Crystal	Symmetry	Case	Theory	Remark	Specific surface energy [J/m2]
Al₂Te₄O₁₁	Pc	(010) facet	r2SCAN	perhaps lowered by a distortion	1.14
scandium platinum silicide (ScPt₂Si)	Cmcm	(110) facet	r²SCAN+rVV10	-	2.11
LiGe₃SbTe₅	R3m	(11-20) facet	r2SCAN	-	0.33
Li-Rh-Ga compound Li₂RhGa	F-43m	(331) facet	r2SCAN	-	1.07